DFT results

We ran r2SCAN on near-interfacial V_O defect with one N atom added, a-HfO2 on a-SiO2 (a-HfO2 side of interface 1, d = 1.2 Å) (remark: one site in one model; shallow levels aren't counted; the passivant doesn't stay bonded at the defect; includes a wider rearrangement of the stack; a more oxidized form may be more stable) and found that its thermodynamically stable charge state with E_F at the valence band maximum of amorphous HfO2 is 5 e and its stable charge state at the CBM of amorphous HfO2 is -1 e.